According to r2SCAN+rVV10, CsAuHg (Cmcm) has a density ρ of 8.31 g cm⁻³, a signed distance to the hull of all other phases (positive above) of 109 meV atom⁻¹ and a cohesive energy E_c of 1.97 eV/atom.

According to r2SCAN+D4, AuCd-type MoPt has a net magnetization of 0.00 Bohr magnetons per atom.